Within RPBE, Mg diffusion along the Σ19 (331)[1-10] symmetric tilt grain boundary in fcc Al (remark: the same calculation in r2SCAN missed its lab check) is found to have a Mg_Al–V_Al pair migration barrier along [1-10] of 0.77 eV and a Mg_Al–V_Al pair migration barrier along [11-6] of 1.01 eV.